Computed values

tetragonal Cr₂TeO₆ (P4₂/mnm) by r2SCAN+U => shear modulus 117 GPa, elastic modulus (E) 299 GPa
orthorhombic La₃NiGa (Pmc2₁) by r2SCAN meta-GGA => formation energy -0.38 eV atom⁻¹
tetragonal Rb₂OsO₂F₄ (I4/mmm) by rev-vdW-DF2 => net magnetization 0.00 μB/atom
Ho2Al2Ge3 (C2/m) by r2SCAN meta-GGA => V/N 20.9 Å3/atom
alpha-manganese molybdate (C2/m) by HSE06, on the structure from r2SCAN+U+rVV10, of the electrons alone, at long wavelengths => index of refraction 1.928, birefringence Δn 0.093; vs measured: refractive index = 2.11 (mean index, strongly birefringent)
Sr2ScCrAsO3 (P4/nmm) by r2SCAN meta-GGA => V/N 16.7 Å3/atom
Li2BeSiO4 (C2221) by r2SCAN meta-GGA => D_calc 2.65 g/cc, signed distance to the hull of all other phases (positive above) 7 meV atom⁻¹, crystal binding energy relative to isolated atoms 5.70 eV atom⁻¹; vs measured: Li2BeSiO4 (liberite, Pc): density = 2.688 g/cm³
Ho2PbC (P63/mmc) by Meep, on r2SCAN => wire-grid polarisation extinction ratio for 193 nm light 14.1 dB, WGP transmittance at 193 nm 25 %
chalcopyrite zinc germanium phosphide (I4̄2d) by HSE06 hybrid DFT => κL along the highest-κL direction (BTE, HSE06, 300 K) 42.09 W/(m·K)
phase II potassium nitrate by phonons at Γ and the response to a field (r2SCAN) => εs (AMSET input) 4.2, effective polar-optical-phonon (POP) energy 28 meV
monoclinic AgPtO₂ (P2/m) by r2SCAN meta-GGA => net magnetization 0.00 μB/atom
ScIn (P4/mmm), (100) surface by r2SCAN meta-GGA => workfunction 4.05 eV